Computed values

crystal  case  functional  remark  result
m-phase Hf₀.₅Zr₀.₅O₂ (P21/c) with a silicon content of 6.25% of all cations  clamped to the polar phase's (001) plane at -1% biaxial strain, in its own lowest orientation, one quasi-random Hf15Zr15Si2O64 cell  DFT-PBEsol  not checked against measurements; the monoclinic phase is strongly distorted  calculated VBM–CBM gap (counting any defect levels) 3.9 eV
perovskite-phase BaTiO₃ with Zr occupying 7 of the Ti sites in 8 formula units  one quasi-random cell, stress-free, space group P1  DD-PBE0 on r²SCAN+rVV10 geometries  not checked against measurements; its symmetry isn't settled  calculated VBM–CBM gap 4.6 eV
tetragonal (P42/nmc) HfO2 with In on 12.5% of the cation sites and compensating vacancies on 3.12% of the O sites  stress-free, one quasi-random Hf28In4O62 cell  DFT-HSE06  not checked against measurements; the tetragonal cell is distorted, and is tetragonal only on average  calculated VBM–CBM gap (counting any defect levels) 5.2 eV
tetragonal (P42/nmc) ZrO2 with Zn on 9.38% of the cation sites and compensating vacancies on 4.69% of the O sites  stress-free, one quasi-random Zr29Zn3O61 cell  HSE06 on r²SCAN+rVV10 geometries  not checked against measurements; the tetragonal cell is distorted, and is tetragonal only on average  calculated VBM–CBM gap (counting any defect levels) 5.2 eV
non-polar Pbcn phase of HfO₂ with 6.25% of the cations replaced by Cd and 3.12% of the O sites vacant for charge compensation  stress-free, one quasi-random Hf30Cd2O62 cell  HSE06 on r²SCAN+rVV10 geometries  not checked against measurements  calculated VBM–CBM gap (counting any defect levels) 4.5 eV
tetragonal (P42/nmc) ZrO2 with Si on 6.25% of the cation sites and Ce on 6.25% of the cation sites  stress-free, one quasi-random Zr28Si2Ce2O64 cell  DFT-PBEsol  not checked against measurements  calculated VBM–CBM gap (counting any defect levels) 2.2 eV
HfO₂ in the polar orthorhombic phase (space group Pca2_1, No. 29) with uncompensated V_O on 6.25% of O sites  stress-free, Hf32O60 cell  DFT-HSE06  not checked against measurements  calculated VBM–CBM gap (counting any defect levels) 1.4 eV
strontium-doped ZrO₂ in the polar Pca2_1 phase, Sr on 3.12% of cation sites with compensating V_O on 1.56% of O sites  clamped to the polar phase's (001) plane at 0% biaxial strain, in its own lowest orientation, one quasi-random Zr31SrO63 cell  DFT-PBEsol  not checked against measurements  calculated VBM–CBM gap (counting any defect levels) 3.5 eV
antiparallel bilayer of GaSe in AbbA BaaB stacking  sites lettered from the bottom, anions in capitals  optB86b-vdW  not checked against measurements  calculated VBM–CBM gap 1.5 eV
non-polar orthorhombic (Pbcn) HfO2 with Si on 12.5% of the cation sites, with the dopants filling adjacent cation planes in turn, normal to the polar phase's a axis  stress-free, Hf28Si4O64 cell  HSE06 on r²SCAN+rVV10 geometries  not checked against measurements  calculated VBM–CBM gap (counting any defect levels) 5.9 eV
CaTiO₃ perovskite with 2 Nb on Ti sites and 1 calcium vacancy per 8 f.u.  lowest arrangement found, stress-free, space group P1  DFT-PBEsol  not checked against measurements  calculated VBM–CBM gap 2.3 eV
zinc blende AlN with Dy on 4.17% of the cation sites  stress-free, one quasi-random Al46Dy2N48 cell  DFT (LDA)  the same calculation in HSE06 missed its lab check; 4f levels left out  calculated VBM–CBM gap (counting any defect levels) 3.0 eV
wurtzite GaN with B on 8.33% of the cation sites  (0001) film at 0% biaxial strain, one quasi-random Ga44B4N48 cell  HSE06 on r²SCAN+rVV10 geometries  this method missed its lab check  calculated VBM–CBM gap (counting any defect levels) 3.5 eV
wurtzite AlN with charge-compensating vacancies on 4.17% of cation sites and 4.17% of N sites  stress-free, Al46N46 cell  DFT-r2SCAN  the same calculation in HSE06 missed its lab check  calculated VBM–CBM gap (counting any defect levels) 2.0 eV
(Sr, Zr)-codoped w-AlN with Sr on 25% and Zr on 25% of cation sites  stress-free, one quasi-random Al24Sr12Zr12N48 cell  DFT-PBEsol  the same calculation in HSE06 missed its lab check  calculated VBM–CBM gap (counting any defect levels) 1.3 eV
wurtzite AlN with Hf on 6.25% of the cation sites and compensating vacancies on 2.08% of the cation sites  (0001) film at -1% biaxial strain, one quasi-random Al44Hf3N48 cell  DFT-r2SCAN  the same calculation in HSE06 missed its lab check  calculated VBM–CBM gap (counting any defect levels) 3.2 eV
P42/nmc Hf₀.₅Zr₀.₅O₂ containing 3.12 cation% Y, 3.12 cation% Sc and compensating vacancies on 1.56% of O sites  stress-free, one quasi-random Hf15Zr15YScO63 cell  DFT (LDA)  not checked against measurements  calculated VBM–CBM gap (counting any defect levels) 4.1 eV
(010)-oriented 180° domain boundary in polar orthorhombic Hf₀.₇₅Zr₀.₂₅O₂, space group Pca2_1  with the tetragonal pattern kept and the polar layers shifted by half a cell, cations ordered with one Zr in each 12-atom cell  HSE06 on r²SCAN+rVV10 geometries  not checked against measurements  calculated VBM–CBM gap (of a single domain, on the supercell's k-mesh) 5.8 eV; calculated VBM–CBM gap (with the walls, on the supercell's k-mesh) 5.7 eV; ΔE_VBM relative to a single domain 0.13 eV; conduction band minimum relative to that of a single domain -0.01 eV
(010)-oriented 180° domain boundary in polar orthorhombic ZrO₂, space group Pca2_1  with the tetragonal pattern reversed and the polar layers in register, which is locally Pbca, at -2% biaxial strain across the polar axis  r²SCAN+rVV10  not checked against measurements  calculated VBM–CBM gap (of a single domain, on the supercell's k-mesh) 4.4 eV; calculated VBM–CBM gap (with the walls, on the supercell's k-mesh) 4.4 eV; ΔE_VBM relative to a single domain -0.01 eV; conduction band minimum relative to that of a single domain -0.04 eV
Gd-substituted Al₀.₈₃Sc₀.₁₇N in the rocksalt structure (Gd cation-site fraction 2.08%)  stress-free, one quasi-random Al39Sc8GdN48 cell  HSE06 on r²SCAN+rVV10 geometries  this method missed its lab check; 4f levels left out  calculated VBM–CBM gap (counting any defect levels) 3.0 eV
zinc blende Zn0.67Mg0.33O with Y on 4.17% of the cation sites and compensating vacancies on 2.08% of the cation sites  stress-free, one quasi-random Zn29Mg16Y2O48 cell  HSE06 on r²SCAN+rVV10 geometries  this method missed its lab check  calculated VBM–CBM gap (counting any defect levels) 3.0 eV
polar orthorhombic (Pca21) Hf0.5Zr0.5O2 with S on 3.12% of the anion sites  stress-free, one quasi-random Hf16Zr16O62S2 cell  DFT-r2SCAN  not checked against measurements  calculated VBM–CBM gap (counting any defect levels) 3.1 eV
polar orthorhombic (Pca21) Hf0.5Zr0.5O2 with Ce on 6.25% of the cation sites  clamped to the polar phase's (111) plane at -2% biaxial strain, in its own lowest orientation, one quasi-random Hf15Zr15Ce2O64 cell  DFT (LDA)  not checked against measurements  calculated VBM–CBM gap (counting any defect levels) 2.2 eV
wurtzite ZnO with Mg on 50% of the cation sites  (0001) film at -2% biaxial strain, one quasi-random Zn24Mg24O48 cell, lowest unconstrained path found for polarization reversal in 48 formula units  HSE06 on r²SCAN+rVV10 geometries  -  calculated VBM–CBM gap (at the transition state) 3.7 eV